[diffusion Monte Carlo on cohesion (with LDA's fixed nodes)] Be3ScN3 (space group No. 194): diffusion Monte Carlo cohesive energy = 5.49 eV/atom
[DFT (r2SCAN)] LiInSnSe4 (space group No. 24), (013) surface: surface energy per unit area = 0.36 J/m²
[r2SCAN+U] NaLi3Fe4Mo4O20 (space group No. 8): shear elastic modulus = 26 GPa, Young's modulus E = 69 GPa
[r2SCAN+rVV10] Tl4SnS4 (space group No. 12): E_hull (compound itself excluded from the hull) = -20 meV per atom